Simulation summary

## CsPtF6 in R-3m
HSE results
remark: doubtful: the cells may be in different spin or electronic states, so their differences needn't come from the stated change
density of electronic states g(E) within roughly 0.2 eV on either side of the Fermi level: 0.998 states/eV per atom